Compound, Symmetry, Functional, Result
YCu2Ga3, P6/mmm, GGA-PBEsol, "ρ0λ within the basal plane 14.33 10⁻¹⁶ Ω m²; ρλ along the c-axis 15.97 10⁻¹⁶ Ω m²; ν_VRH 0.278; speed of sound (longitudinal, polycrystalline) 4.892 km s⁻¹; shear sound speed (polycrystalline) 2.714 km s⁻¹; θD from elastic constants 358.1 K"
AuCsKP, Ama2, DFT-LDA, hole effective mass (harmonic mean over directions) 1.251 m_e